Calculated properties

r2SCAN predicts that Y4CuZn2Al [R-3m] has a g(E_F) of 0.71 per eV per atom.
r2SCAN gives C15 HfNi2 a g(E_F) of 0.57 per eV per atom.
r2SCAN predicts that YPd3Ag2 [Cmmm] has a g(E_F) of 0.27 per eV per atom.
r2SCAN gives Ca3Sn2N2 [I4/mmm, #139] a g(E_F) of 0.28 per eV per atom.